Computed values

According to MACE-MPA-0 (machine-learned potential), BeZnSeTe [Pmm2] (-3% biaxial strain in the (010) plane) has a volume of 22 Å³ per atom.

According to r2SCAN, tetragonal Hf2CN [I41/amd, tetragonal] has a volume of 12 Å³ per atom.